Computed values

Task: estimate the PET-MAD-S 1.6 (machine-learned potential) result for LiCaLuF₆ (space group P3, no. 143).
Answer: E_form -4.1 eV/atom

Q: What does DFT (r2SCAN) give for ZrPd₂Si₃ (space group I4/mmm, no. 139)?
A: The E_form is -0.6 eV/atom.

Q: What does hybrid DFT (HSE06) give for VCo2Pb (space group Fm-3m) (remark: doubtful: the cell isn't fully relaxed)?
A: The E_form is 0.1 eV/atom.

Q: What does TM give for Hg₂Cd₂S₃Te (space group Cm, no. 8) (remark: doubtful: it includes the strain energy of another functional's geometry)?
A: The E_form is -0.3 eV/atom.